Zr4MoW3Si4 (C2/m) was studied in r2SCAN, where its avg. distance from Mo to its 8 NNs equals 2.688 Å and its avg. distance from W to its 8 NNs equals 2.676 Å.

Within PBEsol, the (001) surface of RbFeS2 (C2/c) (4.8 Å film) is found to have a surface formation energy of 0.6 J m⁻².

An Au_Ru center in RuSn₂ (I4/mcm) (sublattice concentration 1/8) was studied in r2SCAN+rVV10, where its energy of substitution equals 0.0 eV.

Hf₂ZrRu₉C₃ (P3̄m1) was studied in SevenNet-l3i5 (machine-learned potential), where its bulk modulus B equals 258 GPa.